Simulation summary

Formula  System  Theory  Remark  Result
amorphous Ga-Zn oxide (Ga:Zn = 1:1)  Ga atom (neighbours O at 1.84, 1.89 and 1.90 Å; H at 1.55 Å; nearest metal Ga at 2.90 Å; 1.55 Å from the defect) at an O vacancy holding one H (charge +1; as H on metal; the missing O was bonded to 3 Ga; nearest metals Ga at 1.9 Å, Ga at 2.4 Å, Ga at 2.8 Å, Zn at 2.9 Å and Zn at 3.4 Å)  HSE06 ΔSCF on r²SCAN geometries  not checked against measurements; a learned potential made the glass; without the cell's charged background, about 0.2 eV higher per unit of positive charge  core-level Ga 2p binding-energy shift (relative to its element's mean in the defect-free film) -0.22 eV
Al2O3 on GaN(0001)  Ga atom (bonded to 2 O at 1.84 to 1.97 Å and 2 N at 1.94 to 1.95 Å; 2.1 Å from the defect's centre; 0.3 Å into the GaN from the interface at the Ga face (0001) of GaN) at interstitial H (charge +1; 1.3 Å into the GaN from the interface at the Ga face (0001) of GaN) in a stack  PBEsol ΔSCF on HSE06 geometries  atoms' shifts narrowly missed their lab check; one small model of the interface; the glass has partly ordered  core-level Ga 2p binding-energy shift (relative to the mean line inside the GaN without the defect) 1.12 eV; initial-state part of the Ga 2p shift (relative to the mean line inside the GaN without the defect) 0.84 eV; final-state (screening) part of the Ga 2p shift (relative to the mean line inside the GaN without the defect) 0.28 eV